First-principles data

With r2SCAN+rVV10, we obtain for the ligand transfer O* + Hacac → O-H* + acac*, which hands acac to a top Ga atom (originally bonded to 3 O) on bare (010) surface of β-Ga₂O₃ (1.37 nm² cell) (remark: the surface is metastable, as it has a lower form) a length of the new O-Ga bond in the product of 2.30 Å and a length of the new H-O bond in the product of 0.96 Å.

With r2SCAN+rVV10, we obtain for the reaction H2O(g) → OH* + H* (dissociative adsorption; OH goes to the Ga atom and H to the N atom) at two bonded surface atoms (bare Ga and bare N) on clean GaN (101̄0) (1.32 nm² cell) a length of the new O-Ga bond in the product of 1.80 Å and a length of the new H-N bond in the product of 1.02 Å.